{"formula": "Ag2AuSn", "sg": "Cmcm", "xc": "DFT-HSE06", "calculated band gap [eV]": 0.00}
{"formula": "ScInAl", "sg": "P-6m2", "case": "point defect In(Sc)^{0}, 36-atom supercell", "xc": "DFT-r2SCAN", "density of states within about 0.4 eV of the Fermi level [states/eV per atom]": 0.417}
{"formula": "Fe3As", "sg": "P63/mmc", "case": "(10-10) surface, 8.7 Å film", "xc": "mBEEF", "work function [eV]": 4.57}
{"formula": "Ni5Si2", "sg": "Cccm", "case": "(110) surface plane, d_slab = 10.0 Å", "xc": "DFT-r2SCAN", "surface energy [J/m2]": 1.95}
{"formula": "Hf3Zr2TiN6", "sg": "P-3m1", "case": "C substituting for N (site 2 of 3), 1 in 24", "xc": "r2SCAN+D3(BJ)", "remark": "doubtful: it includes the strain energy of another functional's geometry", "substitution energy [eV]": 1.46}
{"formula": "Pd3NiSi2Ge2", "sg": "Pm", "xc": "DFT-r2SCAN", "density of states within about 0.4 eV of the Fermi level [states/eV per atom]": 0.289, "energy of mixing from Pd3NiGe4 and Pd3NiSi4 in the Pm structure [meV/atom]": 12.89}
{"formula": "KAuO2", "sg": "Cmcm", "case": "neutral Li interstitial, 48-atom cell, from the pure elements", "xc": "r2SCAN+D3(BJ)", "remark": "doubtful: it includes the strain energy of another functional's geometry", "defect formation energy [eV]": -0.83}
{"formula": "TeSe2", "sg": "R-3m", "case": "two-dimensional structure, layer count 1", "xc": "HSE06+D3", "ionization energy [eV]": 5.87}
{"formula": "Sc3InS6", "sg": "R3", "case": "point defect As(S) (site 2 of 2), on 1 of 24 sublattice sites", "xc": "DFT (LDA)", "remark": "doubtful: it includes the strain energy of another functional's geometry", "substitution energy [eV]": 2.85}
{"formula": "WCoNi2", "sg": "I4/mmm", "case": "(100) surface, 7.0 Å film", "xc": "vdW-DF2", "density of states within about 0.2 eV of the Fermi level [states/eV per atom]": 1.126}
{"formula": "Y3Cu2Ga7", "sg": "C2/m", "case": "point defect Zn(Ga) (7-fold site), on 1 of 21 sublattice sites", "xc": "DFT-r2SCAN", "substitution energy [eV]": 0.20}
{"formula": "Rh4Ni", "sg": "C2/m", "xc": "PBEsol+SOC", "density of states within about 0.4 eV of the Fermi level [states/eV per atom]": 1.477, "largest spin moment on one atom [μB]": 0.442, "largest orbital moment on one atom, in size [μB]": 0.034}
{"formula": "TiMo4", "sg": "R-3m", "case": "point defect Ag(Ti), on 1 of 7 sublattice sites", "xc": "DFT-r2SCAN", "lattice constant a [Å]": 4.445, "lattice constant c [Å]": 13.72, "mean distance from the doped site to its 14 nearest neighbours [Å]": 2.925, "change in volume per atom [%]": 0.224}
{"formula": "La2Ir4AlSn3", "sg": "P-4m2", "case": "point defect H(i)^{0}, 30-atom supercell", "xc": "DFT-r2SCAN", "density of states within about 0.4 eV of the Fermi level [states/eV per atom]": 0.535}
{"formula": "CaPdRhGe2", "sg": "I-4m2", "xc": "DFT-HSE06", "density of states within about 0.4 eV of the Fermi level [states/eV per atom]": 0.413}
{"formula": "epsilon-FeSi-type nickel monosilicide", "case": "point defect Ir(Si), on 1 of 16 sublattice sites", "xc": "SCAN+rVV10", "remark": "doubtful: it includes the strain energy of another functional's geometry", "substitution energy [eV]": -1.45}
{"formula": "MgCd4HgTe6", "sg": "Cm", "case": "point defect V(Te)^{0} (site 6 of 6), 36-atom host supercell, chemical potentials taken from the elemental phases", "xc": "DFT-r2SCAN", "defect formation energy [eV]": 2.03}
{"formula": "Ni2TlSe2", "sg": "I4/mmm", "case": "neutral Se-on-Ni antisite, 25-atom cell, from the pure elements", "xc": "DFT-r2SCAN", "defect formation energy [eV]": 1.41}
{"formula": "Zr2I2BrCl", "sg": "P1", "xc": "r2SCAN+D3(BJ)", "bulk modulus [GPa]": 25}
{"formula": "Mg2GeO4", "sg": "Fddd", "case": "(001) surface, 8.1 Å film", "xc": "DFT-r2SCAN", "electron affinity [eV]": 3.42}
{"formula": "SrPdAl3", "sg": "I4mm", "case": "(100) surface plane, d_slab = 6.5 Å", "xc": "HSEsol", "remark": "doubtful: it includes the strain energy of another functional's geometry", "surface energy [J/m2]": 1.11}
{"formula": "CsKNaP", "sg": "P-3m1", "case": "(10-10) surface plane, d_slab = 13.5 Å", "xc": "r2SCAN+D3(BJ)", "surface energy [J/m2]": 0.54}
{"formula": "B2 rhodium aluminide", "sg": "Pm-3m", "xc": "r2SCAN+rVV10+SOC", "density of states within about 0.4 eV of the Fermi level [states/eV per atom]": 0.295}
{"formula": "As2O3 (arsenious oxide)", "sg": "P2_1", "case": "two-dimensional structure, layer count 1", "xc": "r2SCAN+D3(BJ)", "ionization energy [eV]": 6.33}
{"formula": "Hf3Ti3GeSi2", "sg": "P-62m", "case": "(10-10) surface plane, d_slab = 18.1 Å", "xc": "DFT-HSE06", "calculated band gap [eV]": 0.00}
{"formula": "Hf2Co2Pt2ZnAl", "sg": "P-4m2", "case": "point defect Cu(Zn), on 1 of 4 sublattice sites", "xc": "DFT-r2SCAN", "density of states within about 0.4 eV of the Fermi level [states/eV per atom]": 0.257, "spin polarisation near the Fermi level [%]": 81.06, "largest spin moment on one atom [μB]": 1.499}
{"formula": "Ge5Si", "sg": "P2_1/m", "case": "(001) surface plane, 9.7 Å layer with hydrogen surface passivation", "xc": "DFT-r2SCAN", "surface energy relative to the bulk and H2 molecules [J/m²]": 0.204}
{"formula": "GaAl3As3Bi", "sg": "R3m", "xc": "PET-OMAD-S (machine-learned potential)", "bulk modulus [GPa]": 57}
{"formula": "MnSi2 (manganese disilicide)", "sg": "I4/mmm", "case": "(001) surface plane, d_slab = 11.0 Å", "xc": "BLYP+SOC", "density of states within about 0.2 eV of the Fermi level [states/eV per atom]": 0.538, "largest spin moment on one atom [μB]": 0.962, "largest orbital moment on one atom, in size [μB]": 0.001}
{"formula": "Li2TlMnBr6", "sg": "P-1", "case": "point defect Li(i)^{0}, 30-atom host supercell, chemical potentials taken from the elemental phases", "xc": "PET-OMat-S (machine-learned potential)", "defect formation energy [eV]": -2.35}
{"formula": "ZrSSe", "case": "sheet", "xc": "HSE03", "calculated band gap [eV]": 1.16}
{"formula": "La2Zn2In", "sg": "P4/mbm", "xc": "DFT-PBEsol", "calculated band gap [eV]": 0.00}